First-principles data

Mo(110)-(2×1) with 0.5 ML of O in threefold hollow sites, surface Mo atom (bonded to O and 10 Mo, and to O of the adsorbate; 1.1 Å below the adsorbate-free surface's top heavy atom; one of 3 alike) beside reacted Ti(OiPr)4 (split into C9H21O3Ti (on Mo and O) and C3H7O (on Mo)), coverage 0.55 × 10¹⁴ cm⁻²
functional: r2SCAN+rVV10
remark: other products may be lower
bond length Mo-O: 2.05 Å
shortest bond length Mo-Mo: 2.61 Å
longest bond length Mo-Mo: 3.17 Å
bond length Mo-O (to the adsorbate): 2.11 Å